Calculated properties

According to r2SCAN with semicore states, an In atom (bonded to 5 O at 2.14 to 2.16 Å) in amorphous In-Ga-Zn oxide (In:Ga:Zn = 2:1:3) (defect-free, quenched sample 5) (remark: such values missed their lab check, which had only other elements; a learned potential made the glass) has a quadrupole coupling constant C_Q of ¹¹⁵In of 263 MHz. At the r2SCAN with semicore states level, an In atom (bonded to 5 O at 2.09 to 2.22 Å) in amorphous indium zinc oxide with an atomic In:Zn ratio of 5:1 (defect-free, quenched sample 3) (remark: such values missed their lab check, which had only other elements; a learned potential made the glass) shows a quadrupole coupling constant C_Q of ¹¹⁵In of 269 MHz. According to r²SCAN, an In atom (bonded to 6 O; 2.76 Å from the defect) at interstitial H (charge -1; as a hydroxyl; nearest metals Ga at 2.4 Å, In at 2.8 Å, Zn at 2.9 Å, Zn at 3.0 Å and Ga at 3.6 Å) in a-In–Ga–Zn–O with cation ratio In:Ga:Zn = 3:2:1 (remark: such values missed their lab check, which had only other elements; a learned potential made the glass; it may ionize in a larger cell; metals trap two of the electrons, and in HSE06 such forms are almost never as stable as charge +1; includes a lasting rearrangement of the glass) has a quadrupole coupling constant C_Q of ¹¹⁵In of -232 MHz and an electric field gradient asymmetry parameter of 0.36. At the LAK on r2SCAN geometries level, an In atom (bonded to 6 O at 2.10 to 2.33 Å) in amorphous indium gallium oxide with an atomic In:Ga ratio of 3:1 (defect-free, quenched sample 7) (remark: such values missed their lab check, which had only other elements; a learned potential made the glass) shows a quadrupole coupling constant C_Q of ¹¹⁵In of 230 MHz. According to HSE06 on r2SCAN geometries, an In atom (bonded to 5 O; 2.84 Å from the defect) at an O vacancy (charge +2; the missing O was bonded to 3 In; nearest metals In at 2.1 Å, In at 2.5 Å, In at 2.8 Å, Zn at 3.0 Å and Zn at 3.3 Å) in amorphous indium zinc oxide with an atomic In:Zn ratio of 2:1 (remark: such values missed their lab check, which had only other elements; a learned potential made the glass; includes a lasting rearrangement of the glass) has a quadrupole coupling constant C_Q of ¹¹⁵In of 224 MHz. At the HSE06 on r2SCAN geometries level, an In atom (bonded to 5 O and 1 H; to 5 O without the defect; 1.93 Å from the defect) at an O vacancy with one H 3.9 Å away (charge +1; as H on metal; the missing O was bonded to 1 In and 3 Zn; the metals nearest to the vacant site are Zn at 2.0 Å, Zn at 2.1 Å, Zn at 2.4 Å, In at 2.5 Å and In at 3.0 Å) in a-In–Ga–Zn–O with cation ratio In:Ga:Zn = 3:1:1 (remark: such values missed their lab check, which had only other elements; a learned potential made the glass) shows a quadrupole coupling constant C_Q of ¹¹⁵In of 273 MHz. At the LAK on r2SCAN geometries level, an In atom (bonded to 6 O; to 5 O without the defect; 3.91 Å from the defect) at an O vacancy (charge +2; the missing O was bonded to 2 In and 1 Ga; nearest metals Ga at 2.2 Å, In at 2.5 Å, Ga at 2.5 Å, In at 2.9 Å and In at 3.5 Å) in amorphous indium gallium oxide with an atomic In:Ga ratio of 1:2 (remark: such values missed their lab check, which had only other elements; a learned potential made the glass) shows a quadrupole coupling constant C_Q of ¹¹⁵In of -108 MHz. According to r²SCAN, an In atom (bonded to 6 O; to 5 O without the defect; 3.45 Å from the defect) at an O vacancy with one H 3.8 Å away (charge -1; as H on metal; the missing O was bonded to 3 In; the metals nearest to the vacant site are In at 1.8 Å, In at 1.9 Å, In at 2.2 Å, In at 3.5 Å and In at 3.5 Å) in a-In2O3 (remark: such values missed their lab check, which had only other elements; a learned potential made the glass; it may ionize in a larger cell; metals trap two of the electrons, and in HSE06 such forms are almost never as stable as charge +1) has a quadrupole coupling constant C_Q of ¹¹⁵In of -228 MHz and an electric field gradient asymmetry parameter of 0.71.